HSE06 run on orthorhombic TiZrGe₂O₈ (space group Cmm2, No. 35) finished: cell volume per atom = 10 Å^3/atom
r2SCAN run on cubic Al₄Rh₄Ir₄Cd₃Mg (space group P-43m, No. 215) finished: volumetric mass density = 11.65 g/cm3, mean distance to the closest neighbouring atom = 2.652 Å, a = 6.173 Å, mean Mg–neighbor distance (8 nearest neighbors) = 2.631 Å, mean Cd–neighbor distance (8 nearest neighbors) = 2.687 Å
WC run on Al, film, in (10-11) orientation,, about 11 Å thick, with Cu for the outermost Al finished: DOS within ~0.2 eV of E_F = 0.371 states/eV per atom
PET-MAD-S 1.6 (machine-learned potential) run on Ta5Mo2 (space group R-3m), (0001) surface, 19.5 Å film finished: γ_surf = 3.5 J/m^2
MS0 run on tetragonal AgBa₂SbO₆ (space group I4/m, No. 87) (remark: doubtful: it includes the strain energy of another functional's geometry) finished: ΔE_f = -1.9 eV atom⁻¹
r2SCAN run on tetragonal TaRb₂SCl₅ (space group I4mm, No. 107) finished: a = 7.042 Å, length of lattice vector c = 10.44 Å
r2SCAN run on triclinic copper tantalum oxide CuTa₂O₆(001) surface (space group P-1, No. 2), 17.8 Å film (remark: not the ground state) finished: maximum local spin moment = 0.705 μ_B
PBEsol run on MnNi14Sn (space group P4/mmm), neutral O interstitial, 32-atom cell, from the pure elements finished: defect formation enthalpy ΔH_f = 0.8 eV
PBEsol run on FrK2F3 (space group P-3m1) finished: bulk modulus B_0 = 29 GPa
r2SCAN run on monoclinic indium gallium selenide InGaSe₃ (space group C2/m, No. 12) finished: electron effective mass = 0.15 m_e
HSE06 run on B2 CuPd (space group Pm-3m, No. 221), lead on the palladium site, 1 in 16 finished: ΔE_sub = -0.2 eV
r2SCAN run on orthorhombic tantalum ruthenium silicide TaRuSi(010) surface (space group Pnma, No. 62), 5.8 Å film finished: γ_surf = 3.0 J/m^2
PBEsol run on GaSiO3 (space group P-31m) (remark: without LO-TO splitting) finished: highest phonon wavenumber at q = 0 (without LO–TO splitting) = 796 1/cm
r2SCAN run on Hf3Te2 (space group I4/mmm), Sn substituting for Hf (10-fold site), 1 in 15 finished: DOS within ~0.4 eV of E_F = 0.472 states/eV per atom
PBEsol run on trigonal barium gold zinc phosphide Ba₃Au₂Zn₂P₄ (space group P-3m1, No. 164), neutral phosphorus on the gold site, 33-atom cell finished: DOS within ~0.4 eV of E_F = 0.218 states/eV per atom
vdW-DF2 run on monoclinic CdPbBr₂I₂ (space group C2/m, No. 12), neutral lead vacancy defect, 36-atom cell (remark: doubtful) finished: total spin magnetic moment of the cell = 0.431 μ_B, maximum local spin moment = 0.071 μ_B